First-principles data

Formula & Space group & Method & Result & observed \\
\hline
triclinic Zr$_2$MoO$_6$ & P$\bar{1}$, No. 2 & r2SCAN+U & D$_{calc}$ 6.08 g cm⁻³; ΔE vs. competing phases 74 meV atom⁻¹ & - \\
YGaTeO6 & P-31c & r²SCAN & D$_{calc}$ 5.76 g cm⁻³; ΔE vs. competing phases -14 meV atom⁻¹; E$_{coh}$ 5.17 eV per atom & - \\
orthorhombic La$_3$CuO & Cmcm, No. 63 & r²SCAN & D$_{calc}$ 6.77 g cm⁻³; ΔE vs. competing phases 52 meV atom⁻¹; E$_{coh}$ 4.95 eV per atom; density of states at the Fermi energy 0.83 per eV per atom & - \\
cubic Mg$_{24}$Ni$_7$MnO$_{32}$ & Pm$\bar{3}$m, No. 221 & r2SCAN+U & D$_{calc}$ 4.36 g cm⁻³; ΔE vs. competing phases 2 meV atom⁻¹ & - \\
orthorhombic Sr$_2$Au$_3$Ge$_5$ & Ibam, No. 72 & r²SCAN & D$_{calc}$ 8.67 g cm⁻³; ΔE vs. competing phases 29 meV atom⁻¹; E$_{coh}$ 3.78 eV per atom; density of states at the Fermi energy 0.30 per eV per atom & - \\
cubic YN & F$\bar{4}$3m, No. 216 & r²SCAN & D$_{calc}$ 4.68 g cm⁻³; ΔE vs. competing phases 293 meV atom⁻¹; E$_{coh}$ 6.12 eV per atom & YN (Fm-3m): density 5.9 g/cm³, cohesive energy 1197 kJ/mol (heats of formation) \\
hexagonal U$_2$Ir$_3$Ga & P6$_3$/mmc, No. 194 & r²SCAN & D$_{calc}$ 17.70 g cm⁻³; ΔE vs. competing phases -36 meV atom⁻¹; E$_{coh}$ 6.61 eV per atom; density of states at the Fermi energy 0.84 per eV per atom & - \\
rhombohedral ordered Sn$_{0.75}$Ge$_{0.25}$Te & R3m, No. 160 & r2SCAN+rVV10 & D$_{calc}$ 6.25 g cm⁻³; ΔE vs. competing phases 19 meV atom⁻¹; E$_{coh}$ 3.27 eV per atom & - \\